1. K₂In₃Cl₈ (C2/m, #12): r²SCAN+rVV10 interband ε2 (3 eV) 0.35, interband ε2 (5 eV) 2.5
2. RhPd2Al3 (P-3m1): r2SCAN interband ε2 (0.5 eV) 48, interband ε2 (0.75 eV) 18, interband ε2 (1 eV) 8.8, interband ε2 (1.25 eV) 4.5, interband ε2 (1.5 eV) 3.8, interband ε2 (2 eV) 5.1
3. TiPd₂Pt₅ (Pbam, #55): r2SCAN interband ε2 (3 eV) 16, interband ε2 (5 eV) 5.6
4. Y4AlSeS2 (P2/m): r2SCAN interband ε2 (0.5 eV) 31, interband ε2 (0.75 eV) 25, interband ε2 (1 eV) 22, interband ε2 (1.25 eV) 17, interband ε2 (1.5 eV) 13, interband ε2 (2 eV) 9.7
5. Ag₅In₂Sn₂ (P1̄, #2): r2SCAN interband ε2 (0.5 eV) 150, interband ε2 (0.75 eV) 94, interband ε2 (1 eV) 72, interband ε2 (1.25 eV) 46, interband ε2 (1.5 eV) 35, interband ε2 (2 eV) 25
6. MgHfIrGa (F4̄3m, #216): r2SCAN interband ε2 (0.5 eV) 15, interband ε2 (0.75 eV) 47, interband ε2 (1 eV) 32, interband ε2 (1.25 eV) 45, interband ε2 (1.5 eV) 22, interband ε2 (2 eV) 15
7. YSc₃Ga₄ (P4/mmm, #123): r2SCAN interband ε2 (3 eV) 16, interband ε2 (5 eV) 8.2
8. LaNiPdAl (R3m): r2SCAN interband ε2 (3 eV) 9.1, interband ε2 (5 eV) 5.8
9. FePt2Be (P4/mmm): r2SCAN interband ε2 (0.5 eV) 14, interband ε2 (0.75 eV) 14, interband ε2 (1 eV) 21, interband ε2 (1.25 eV) 19, interband ε2 (1.5 eV) 21, interband ε2 (2 eV) 21
10. CoNiSi₄ (P4/mmm, #123): r2SCAN interband ε2 (0.5 eV) 20, interband ε2 (0.75 eV) 25, interband ε2 (1 eV) 7.9, interband ε2 (1.25 eV) 4.8, interband ε2 (1.5 eV) 4.5, interband ε2 (2 eV) 6.5
11. CaLa₃Y₃Se₈ (R3̄m, #166): r²SCAN+rVV10 interband ε2 (3 eV) 0.63, interband ε2 (5 eV) 7.1
12. BaAgInSn2 (I-4m2): r2SCAN interband ε2 (3 eV) 15, interband ε2 (5 eV) 5.3
13. Pd₂AgAu (R3m, #160): r2SCAN interband ε2 (0.5 eV) 92, interband ε2 (0.75 eV) 71, interband ε2 (1 eV) 38, interband ε2 (1.25 eV) 28, interband ε2 (1.5 eV) 25, interband ε2 (2 eV) 15
14. Pt2AgIn (P4/mmm): r2SCAN interband ε2 (3 eV) 12, interband ε2 (5 eV) 5.9
15. Y₂SiAs (Cmcm, #63): r2SCAN interband ε2 (0.5 eV) 19, interband ε2 (0.75 eV) 14, interband ε2 (1 eV) 12, interband ε2 (1.25 eV) 14, interband ε2 (1.5 eV) 15, interband ε2 (2 eV) 7.8
16. ScIr₂Al (P4/mmm, #123): r2SCAN interband ε2 (3 eV) 9.9, interband ε2 (5 eV) 13